DFT results

monoclinic Ag₂ThBa₂Se₅ (C2/m); DFT-r2SCAN; computed band gap: 1.40 eV
monoclinic Sn₄Ni₂Co (C2/m); HSE03; computed band gap: 0.00 eV
MnAlTe4 (P2/m), sheet, 1 layer; mBEEF; computed band gap: 0.00 eV
bct Sn (I4/mmm); DFT-PBEsol; computed band gap: 0.00 eV; vs measured: Sn (α, Fd-3m): band gap = 0.0 eV (0 K)
CuCoS2 (R-3m); DFT-PBEsol; computed band gap: 0.17 eV
GaPtCoTi, (100) film, about 10 Å thick; HISS; computed band gap: 0.00 eV
hexagonal CdPdLa (P6̄2m), (101̄0) facet, 19.8 Å film; DFT-HSE06; computed band gap: 0.00 eV
orthorhombic CoHfGe (Pnma); HISS; computed band gap: 0.00 eV
orthorhombic Cu₂Ba₃O₅ (Immm), (010) facet, 6.1 Å film; DFT-HSE06; computed band gap: 1.14 eV
rhombohedral GaZr₂N (R3̄m); MS1; computed band gap: 0.00 eV
monoclinic VMo₃S₂Se₆ (Pm); PBEsol+DMFT; computed band gap: 0.00 eV
orthorhombic NiLa₂Sb (Pnma); HSE12s; computed band gap: 0.00 eV
rhombohedral Pt₆Y₂P (R3̄m), (0001) facet, 5.7 Å film; HSE03; computed band gap: 0.00 eV
Sr2Sc2Bi2S (I4/mmm), (100) surface, 7.3 Å film; DFT-HSE06; computed band gap: 0.00 eV
Sc5CoGa4 (P4/mmm), (110) surface, 6.8 Å film; DFT-HSE06; computed band gap: 0.00 eV
trigonal Mn₂CdBr₆ (P3̄1m); HISS; computed band gap: 4.60 eV
orthorhombic NiYO₃, (100) facet, 11.0 Å film; DFT-HSE06 (remark: doubtful); computed band gap: 0.66 eV
wurtzite LiBr (P63mc), (10-10) surface, 7.2 Å film; PBEsol+D3; computed band gap: 5.03 eV; vs measured: bulk LiBr (Fm-3m): band gap = 7.9 eV
CaPtZnAl2 (I4mm), (100) surface, 6.2 Å film; DFT-r2SCAN; computed band gap: 0.00 eV
orthorhombic Ni₃Sr₂ (Cmce); HSE12; computed band gap: 0.00 eV
Sn3TeSe8 (R-3m); DFT-r2SCAN (remark: doubtful: the gap is so narrow that the bands may be crossed or inverted); computed band gap: 0.02 eV
trigonal CdPb₂SeTe₂ (P3m1), (112̄0) facet, 6.6 Å film; WC; computed band gap: 0.62 eV
Cu2CoBr4 (I-42m), (101) surface, 14.8 Å film; DFT-PBEsol; computed band gap: 0.43 eV
Bi₂Ni₃Te₂, (001) film, about 12 Å thick (on the ordered crystal's own axes), with Sb for the outermost Bi; DFT-HSE06; computed band gap: 0.00 eV